Computed values

| Compound | System | Functional | Remark | Result |
|---|---|---|---|---|
| adsorbate-free monoclinic HfO2(-111) surface | ordered monolayer of the carboxylic acid C13H23F3O2 (R-COOH → RCOO* + H*, R = 12,12,12-trifluorododecyl, H* on a surface anion), Γ = 2.29 molecules nm⁻², 1/cell | rev-vdW-DF2 | - | N_gauche in the tails 0 per cell; average number of molecule–surface bonds 2 per molecule; average distance from the adsorbate's O to the surface Hf atoms it is bonded to 2.21 angstrom |
| adsorbate-free monoclinic ZrO2(-111) surface | ordered monolayer of the amine C8H19N (R-NH2 → RNH2*, R = octyl), Γ = 4.51 molecules nm⁻², 2/cell | rev-vdW-DF2 | - | N_gauche in the tails 0 per cell; average number of molecule–surface bonds 1 per molecule; average distance from the adsorbate's N to the surface Zr atoms it is bonded to 2.46 angstrom |
| Si(100)-(2×1):H with one H per dimer Si | ordered monolayer of the alkene C13H27N (Si-H* + R-CH=CH2 → Si-CH2CH2R*, R = 11-aminoundecyl), Γ = 3.38 molecules nm⁻², 2/cell | rev-vdW-DF2 | - | N_gauche in the tails 0 per cell; average number of molecule–surface bonds 1 per molecule; average distance from the adsorbate's C to the surface Si atoms it is bonded to 1.91 angstrom |
| adsorbate-free monoclinic WO3(001) surface | ordered monolayer of the thiol C10H5F17S (R-SH → RS* + H*, R = 1H,1H,2H,2H-perfluorodecyl, H* on a surface anion), Γ = 3.69 molecules nm⁻², 2/cell | rev-vdW-DF2 | protons moved, so the layer isn't quite the equation's product | N_gauche in the tails 0 per cell; average number of molecule–surface bonds 1 per molecule; average distance from the adsorbate's S to the surface W atoms it is bonded to 2.83 angstrom |
| Ta(110) (clean surface) | ordered monolayer of the carboxylic acid C19H38O2 (R-COOH → RCOO* + ½ H2, R = octadecyl), Γ = 5.21 molecules nm⁻², 2/cell | rev-vdW-DF2 | a carboxylate has bent over, and binds through its carbon too | N_gauche in the tails 0 per cell; average number of molecule–surface bonds 7.5 per molecule; average distance from the adsorbate's O to the surface Ta atoms it is bonded to 2.23 angstrom; average distance from the adsorbate's C to the surface Ta atoms it is bonded to 2.42 angstrom |
| adsorbate-free α-Al2O3(0001) | ordered monolayer of the alcohol C10H5F17O (R-OH → RO* + H*, R = 1H,1H,2H,2H-perfluorodecyl, H* on a surface anion), Γ = 2.04 molecules nm⁻², 2/cell | rev-vdW-DF2 | a surface atom has sunk, which raises the work function, and another form may be as low | N_gauche in the tails 2 per cell; average number of molecule–surface bonds 2 per molecule; average distance from the adsorbate's O to the surface Al atoms it is bonded to 1.75 angstrom; average distance from the adsorbate's F to the surface Al atoms it is bonded to 1.94 angstrom |
| bare Cu(100) | ordered monolayer of the phosphonic acid C12H27O3P (R-PO(OH)2 → RPO3* + H2, R = dodecyl), 3.94 molecules per nm², 1 per cell | rev-vdW-DF2 | - | N_gauche in the tails 0 per cell; average number of molecule–surface bonds 4 per molecule; average distance from the adsorbate's O to the surface Cu atoms it is bonded to 1.96 angstrom |
| low-cristobalite SiO2(101) with single (non-geminal) silanols at an areal density of 4.9 nm⁻² | ordered monolayer of the silanetriol C11H26O4Si (O-H* + R-Si(OH)3 → O-Si(OH)2R* + H2O, R = 11-hydroxyundecyl), Γ = 2.45 molecules nm⁻², 1/cell | rev-vdW-DF2 | the silanes aren't cross-linked | N_gauche in the tails 0 per cell; average number of molecule–surface bonds 1 per molecule; bond distance between the adsorbate Si and the surface O 1.66 angstrom |
| Ru(0001) (clean surface) | ordered monolayer of the amine C4H11N (R-NH2 → RNH2*, R = butyl), Γ = 4.54 molecules nm⁻², 2/cell | rev-vdW-DF2 | - | N_gauche in the tails 0 per cell; average number of molecule–surface bonds 1 per molecule; average distance from the adsorbate's N to the surface Ru atoms it is bonded to 2.23 angstrom |
| bare Ag(111) | ordered monolayer of the carboxylic acid C19H38O2 (R-COOH → RCOO* + ½ H2, R = octadecyl), 4.63 molecules per nm², 1 per cell | rev-vdW-DF2 | - | N_gauche in the tails 0 per cell; average number of molecule–surface bonds 3 per molecule; average distance from the adsorbate's O to the surface Ag atoms it is bonded to 2.35 angstrom |
| Mo(110) (clean surface) | ordered monolayer of the phosphonic acid C6H6F9O3P (R-PO(OH)2 → RPO3H* + ½ H2, R = 1H,1H,2H,2H-perfluorohexyl), Γ = 2.38 molecules nm⁻², 1/cell | rev-vdW-DF2 | - | N_gauche in the tails 0 per cell; average number of molecule–surface bonds 3 per molecule; average distance from the adsorbate's O to the surface Mo atoms it is bonded to 2.21 angstrom |
| W(110) (clean surface) | ordered monolayer of the amine C12H27N (R-NH2 → RNH2*, R = dodecyl), Γ = 4.04 molecules nm⁻², 2/cell | rev-vdW-DF2 | - | N_gauche in the tails 0 per cell; average number of molecule–surface bonds 1 per molecule; average distance from the adsorbate's N to the surface W atoms it is bonded to 2.31 angstrom |
| pristine TiN(100) | ordered monolayer of the carboxylic acid C11H5F17O2 (R-COOH → RCOO* + ½ H2, R = 1H,1H,2H,2H-perfluorodecyl), Γ = 3.2 molecules nm⁻², 2/cell | rev-vdW-DF2 | - | N_gauche in the tails 0 per cell; average number of molecule–surface bonds 2 per molecule; average distance from the adsorbate's O to the surface Ti atoms it is bonded to 2.08 angstrom |
| pristine Cu2O(111) | ordered monolayer of the sulfonic acid C8H18O3S (R-SO3H → RSO3* + H*, R = octyl, H* on a surface anion), Γ = 4.84 molecules nm⁻², 3/cell | rev-vdW-DF2 | a non-stoichiometric surface may be more stable; not every molecule is bonded to the surface; protons moved, so the layer isn't quite the equation's product; includes a rearrangement of the surface | N_gauche in the tails 0 per cell; average number of molecule–surface bonds 1 per molecule; average distance from the adsorbate's O to the surface Cu atoms it is bonded to 2.05 angstrom |
| Co(0001) (clean surface) | ordered monolayer of the phosphonic acid C11H25O4P (R-PO(OH)2 → RPO3H* + ½ H2, R = 11-hydroxyundecyl), Γ = 4.76 molecules nm⁻², 1/cell | rev-vdW-DF2 | - | N_gauche in the tails 0 per cell; average number of molecule–surface bonds 3 per molecule; average distance from the adsorbate's O to the surface Co atoms it is bonded to 2.14 angstrom |
| 4H-SiC(0001), with one OH on each top Si atom | ordered monolayer of the silanetriol C18H40O3Si (O-H* + R-Si(OH)3 → O-Si(OH)2R* + H2O, R = octadecyl), 4.07 molecules per nm², 1 per cell | rev-vdW-DF2 | on the hexagonally stacked one of this polytype's two terraces; the silanes aren't cross-linked | N_gauche in the tails 0 per cell; average number of molecule–surface bonds 1 per molecule; bond distance between the adsorbate Si and the surface O 1.66 angstrom |
| pristine anatase TiO2(101) | ordered monolayer of the phosphonic acid C11H25O3P (R-PO(OH)2 → RPO3H* + H*, R = undecyl, H* on a surface anion), Γ = 3.45 molecules nm⁻², 2/cell | rev-vdW-DF2 | - | N_gauche in the tails 0 per cell; average number of molecule–surface bonds 1.5 per molecule; average distance from the adsorbate's O to the surface Ti atoms it is bonded to 2.00 angstrom |
| Ir(111) (clean surface) | ordered monolayer of the thiol C8H18S (R-SH → RS* + ½ H2, R = octyl), Γ = 3.93 molecules nm⁻², 1/cell | rev-vdW-DF2 | - | N_gauche in the tails 0 per cell; average number of molecule–surface bonds 3 per molecule; average distance from the adsorbate's S to the surface Ir atoms it is bonded to 2.56 angstrom |
| bare rutile SnO2(110) | ordered monolayer of the thiol C4H10S (R-SH → RS* + H*, R = butyl, H* on a surface anion), Γ = 2.33 molecules nm⁻², 1/cell | rev-vdW-DF2 | sensitive to the slab's thickness | N_gauche in the tails 0 per cell; average number of molecule–surface bonds 1 per molecule; bond distance between the adsorbate S and the surface Sn 2.49 angstrom |
| bare Au(111) | ordered monolayer of the thiol C11H25NS (R-SH → RS* + ½ H2, R = 11-aminoundecyl), 3.92 molecules per nm², 2 per cell | rev-vdW-DF2 | without the metal adatoms that real thiolates bind; without the herringbone reconstruction | N_gauche in the tails 0 per cell; average number of molecule–surface bonds 2 per molecule; average distance from the adsorbate's S to the surface Au atoms it is bonded to 2.47 angstrom |